We ran r2SCAN on a Ga atom (bonded to 5 O; 3.79 Å from the defect) at an O vacancy (charge 0; the missing O was bonded to 1 In, 1 Ga and 2 Zn; nearest metals Ga at 1.5 Å, Zn at 1.5 Å, Zn at 2.3 Å, In at 2.7 Å and Ga at 3.4 Å) in amorphous InGaZnO_x (In/Ga/Zn molar ratio 1/3/2) (remark: such values missed their lab check; a learned potential made the glass) and found that its gallium-71 quadrupolar coupling C_Q is -8.5 MHz and its EFG asymmetry parameter η is 0.79.

When a Ga atom (bonded to 4 O; 3.48 Å from the defect) at an O vacancy (charge +2; the missing O was bonded to 1 In, 1 Ga and 1 Zn; nearest metals In at 2.2 Å, Zn at 2.7 Å, Ga at 2.8 Å, Zn at 3.0 Å and Zn at 3.2 Å) in amorphous InGaZnO4 of low density (5.24 g/cm³) is calculated with HSE06 on r2SCAN geometries (remark: such values missed their lab check; a learned potential made the glass), the gallium-71 quadrupolar coupling C_Q is 17.6 MHz.

We ran r2SCAN on a Ga atom (bonded to 4 O; 3.94 Å from the defect) at interstitial H (charge -1; as a hydroxyl; nearest metals Zn at 2.4 Å, Ga at 2.4 Å, Ga at 2.9 Å, Ga at 3.1 Å and Ga at 3.6 Å) in amorphous ternary oxide containing gallium and zinc in a mole ratio of 5 to 1 (remark: such values missed their lab check; a learned potential made the glass; metals trap two of the electrons, and in HSE06 such forms are almost never as stable as charge +1; includes a lasting rearrangement of the glass) and found that its gallium-71 quadrupolar coupling C_Q is -16.8 MHz and its EFG asymmetry parameter η is 0.41.

When a Ga atom (bonded to 4 O; to 5 O without the defect; 2.96 Å from the defect) at interstitial H (charge +1; as a hydroxyl; nearest metals Ga at 2.4 Å, Zn at 2.7 Å, Zn at 2.8 Å, Zn at 2.9 Å and Ga at 3.0 Å) in amorphous In-Ga-Zn oxide (In:Ga:Zn = 3:1:1) is calculated with HSE06 on r2SCAN geometries (remark: such values missed their lab check; a learned potential made the glass), the gallium-71 quadrupolar coupling C_Q is 25.9 MHz.

We ran LAK on r2SCAN geometries on a Ga atom (bonded to 4 O; 3.95 Å from the defect) at interstitial H (charge +1; as a hydroxyl; nearest metals Ga at 2.4 Å, Zn at 2.5 Å, Zn at 2.5 Å, Zn at 2.6 Å and Zn at 2.8 Å) in amorphous ternary oxide containing gallium and zinc in a mole ratio of 1 to 2 (remark: such values missed their lab check; a learned potential made the glass; includes a lasting rearrangement of the glass) and found that its gallium-71 quadrupolar coupling C_Q is 25.2 MHz.

We ran HSE06 on r2SCAN geometries on a Ga atom (with a share of the trapped electrons; neighbours O at 1.88, 1.88 and 1.94 Å; nearest metal Ga at 2.58 Å; 1.59 Å from the defect) at an O vacancy (charge 0; the missing O was bonded to 1 In and 2 Ga; nearest metals Ga at 1.5 Å, Ga at 1.6 Å, In at 2.3 Å, In at 3.5 Å and Ga at 3.6 Å) in amorphous ternary oxide containing indium and gallium in a mole ratio of 1 to 1 (remark: such values missed their lab check; a learned potential made the glass; includes a lasting rearrangement of the glass) and found that its gallium-71 quadrupolar coupling C_Q is 23.4 MHz and its EFG asymmetry parameter η is 0.43.

When a Ga atom (with a share of the trapped electrons; neighbours O at 1.84, 1.89 and 1.93 Å; nearest metal Ga at 2.49 Å; 1.61 Å from the defect) at an O vacancy (charge 0; the missing O was bonded to 3 Ga; nearest metals Ga at 1.6 Å, Ga at 1.6 Å, Ga at 3.0 Å, Ga at 3.1 Å and Ga at 3.8 Å) in amorphous Ga2O3 is calculated with LAK on r2SCAN geometries (remark: such values missed their lab check; a learned potential made the glass), the gallium-71 quadrupolar coupling C_Q is 18.4 MHz and the EFG asymmetry parameter η is 0.79.

When a Ga atom (bonded to 4 O at 1.83 to 1.88 Å) in amorphous InGaZnO_x (In/Ga/Zn molar ratio 2/2/1) (pristine structure from quench run 5) is calculated with r2SCAN with semicore states (remark: such values missed their lab check; a learned potential made the glass), the gallium-71 quadrupolar coupling C_Q is 21.4 MHz.

When a Ga atom (bonded to 4 O at 1.82 to 1.86 Å) in amorphous In-Ga-Zn oxide (In:Ga:Zn = 1:1:2) (defect-free, quenched sample 5) is calculated with HSE06 on r2SCAN geometries (remark: such values missed their lab check; a learned potential made the glass), the gallium-71 quadrupolar coupling C_Q is 10.6 MHz.

When a Ga atom (bonded to 4 O; 3.19 Å from the defect) at an O vacancy (charge +2; the missing O was bonded to 1 Ga and 3 Zn; nearest metals Zn at 1.8 Å, Zn at 2.3 Å, Zn at 2.3 Å, Ga at 2.3 Å and Ga at 3.2 Å) in amorphous InGaZnO_x (In/Ga/Zn molar ratio 1/1/4) is calculated with HSE06 on r2SCAN geometries (remark: such values missed their lab check; a learned potential made the glass; includes a lasting rearrangement of the glass), the gallium-71 quadrupolar coupling C_Q is 12.7 MHz.

When a Ga atom (bonded to 4 O; 3.95 Å from the defect) at interstitial H (charge -1; as a hydroxyl; nearest metals In at 2.6 Å, Ga at 2.6 Å, In at 2.6 Å, Ga at 2.9 Å and Ga at 3.3 Å) in amorphous InGaZnO_x (In/Ga/Zn molar ratio 1/2/1) is calculated with HSE06 on r2SCAN geometries (remark: such values missed their lab check; a learned potential made the glass; metals trap two of the electrons, and in HSE06 such forms are almost never as stable as charge +1; includes a lasting rearrangement of the glass), the gallium-71 quadrupolar coupling C_Q is 14.6 MHz.

When a Ga atom (bonded to 4 O at 1.83 to 1.88 Å) in amorphous InGaZnO_x (In/Ga/Zn molar ratio 1/3/6) (pristine structure from quench run 3) is calculated with r2SCAN with semicore states (remark: such values missed their lab check; a learned potential made the glass), the gallium-71 quadrupolar coupling C_Q is 10.2 MHz.

When a Ga atom (bonded to 4 O; 3.22 Å from the defect) at interstitial H (charge -1; as a hydroxyl; nearest metals Zn at 2.4 Å, Zn at 2.4 Å, Zn at 2.6 Å, In at 2.9 Å and In at 3.0 Å) in amorphous InGaZnO_x (In/Ga/Zn molar ratio 2/1/2) is calculated with LAK on r2SCAN geometries (remark: such values missed their lab check; a learned potential made the glass; it may ionize in a larger cell; metals trap two of the electrons, and in HSE06 such forms are almost never as stable as charge +1; includes a lasting rearrangement of the glass), the gallium-71 quadrupolar coupling C_Q is -21.1 MHz.

When a Ga atom (bonded to 4 O; 3.26 Å from the defect) at an O vacancy (charge +2; the missing O was bonded to 1 Ga and 2 Zn; nearest metals Ga at 1.9 Å, Zn at 2.9 Å, Ga at 2.9 Å, Zn at 3.0 Å and Zn at 3.1 Å) in amorphous ternary oxide containing gallium and zinc in a mole ratio of 2 to 1 is calculated with r2SCAN (remark: such values missed their lab check; a learned potential made the glass; the sign means little, as η is near 1), the gallium-71 quadrupolar coupling C_Q is -17.6 MHz and the EFG asymmetry parameter η is 0.91.

We ran r2SCAN on a Ga atom (bonded to 4 O at 1.84 to 1.90 Å) in amorphous In-Ga oxide (In:Ga = 1:5) (defect-free, quenched sample 2) (remark: such values missed their lab check; a learned potential made the glass) and found that its gallium-71 quadrupolar coupling C_Q is 14.8 MHz and its EFG asymmetry parameter η is 0.74.

When a Ga atom (bonded to 4 O; 3.96 Å from the defect) at an O vacancy (charge +2; the missing O was bonded to 2 In, 1 Ga and 1 Zn; nearest metals Ga at 2.1 Å, In at 2.4 Å, In at 2.5 Å, Zn at 2.7 Å and In at 3.0 Å) in amorphous InGaZnO_x (In/Ga/Zn molar ratio 4/2/3) is calculated with r2SCAN (remark: such values missed their lab check; a learned potential made the glass), the gallium-71 quadrupolar coupling C_Q is 15.4 MHz and the EFG asymmetry parameter η is 0.89.

When a Ga atom (bonded to 4 O; to 5 O without the defect; 2.51 Å from the defect) at an O vacancy holding one H (charge -1; as H on metal; the missing O was bonded to 3 In and 1 Ga; nearest metals In at 1.7 Å, Ga at 2.2 Å, In at 2.2 Å, Ga at 2.5 Å and Ga at 3.5 Å) in amorphous ternary oxide containing indium and gallium in a mole ratio of 2 to 1 is calculated with LAK on r2SCAN geometries (remark: such values missed their lab check; a learned potential made the glass; metals trap two of the electrons, and in HSE06 such forms are almost never as stable as charge +1), the gallium-71 quadrupolar coupling C_Q is -25.1 MHz.